DFT results

With r2SCAN, we obtain for Ir-193 Mossbauer data on ZrIrZn11 (C2/m) a quadrupole splitting ΔEQ of Ir of 0.69 mm/s, an electric field gradient Vzz at Ir of 3.90 ×10²¹ V/m² and an EFG asymmetry (Ir) of 1.

Calculations on Ir-193 Mossbauer data on La2IrPt (P21/m) with r2SCAN yield a quadrupole splitting ΔEQ of Ir of 2.35 mm/s, an electric field gradient Vzz at Ir of 13.5 ×10²¹ V/m² and an EFG asymmetry (Ir) of 0.89.

Calculations on Ta3Nb4Au (Pmmm) with r2SCAN yield an electric field gradient Vzz at Au of 15.9 ×10²¹ V/m², an EFG asymmetry (Au) of 0.49, a magnitude of e²qQ/h at the Au site of 211 MHz and a highest NQR transition frequency for Au of 110 MHz.

With r2SCAN, we obtain for GdAu3Al7 (R-3c) a magnitude of e²qQ/h at the Au site of 81.7 MHz and a highest NQR transition frequency for Au of 45.7 MHz.

Calculations on the complex formed by a native oxygen interstitial and tungsten on the hafnium site in monoclinic HfO2 (P21/c) with r2SCAN (remark: W_Hf–O_i(+2) is lower with its parts further apart) yield a metastable ε(3+/2+) − Ev of -0.04 eV.

Calculations on Ba3SrMg2 (P4/mmm) with r2SCAN yield a resistivity × MFP, worst axis of 65.5 ×10⁻¹⁶ Ω m².

Calculations on Cs2RbMnH6 (I4/mmm) with HSE06 yield a calculated band gap Eg of 0.80 eV.

With r²SCAN + spin-orbit coupling, we obtain for KMnCl3 (Pnma) a MAE density of 0.0029 MJ/m³ and a magnetic anisotropy ΔE of 0.0023 meV per magnetic atom.

With r2SCAN, we obtain for Ba2PtSi (P21/m) an electric field gradient Vzz at Pt of -48.4 ×10²¹ V/m² and an EFG asymmetry (Pt) of 0.11.

With r²SCAN+rVV10, we obtain for the K3AuO (100)/CaWO4 (001) interface a work per unit area to separate the interface into two free surfaces of 1.24 J/m², a minimum atom–atom distance between film and substrate of 2.25 angstrom and an interface dipole potential step ΔV of -2.64 eV.

Calculations on SrLa2Y (R-3m) with r2SCAN yield a closest La–Y contact distance of 3.68 angstrom and a nearest-neighbour spacing d(Sr–Sr) of 3.84 angstrom.

With r²SCAN+rVV10, we obtain for the MgAs4 (100)/BiAlO3 (11-20) interface a minimum atom–atom distance between film and substrate of 1.78 angstrom.